DFT results

The band of the O-H stretch of weakly hydrogen-bonded OH bonded to Si (the higher in wavenumber of 2 such; one mode per cell) at the reacting site before the step O-HfI3* + H → O-HfI2* + HI (earlier: HfI4 binds at O-H and loses I as HI) on OH-terminated α-cristobalite SiO₂(101) with 4.9 single Si-OH groups per nm² (A_cell = 1.6 nm²) was studied in rev-vdW-DF2 (remark: such values missed their lab check in r2SCAN+rVV10), where its vibrational frequency in the harmonic approximation equals 3568 cm^-1.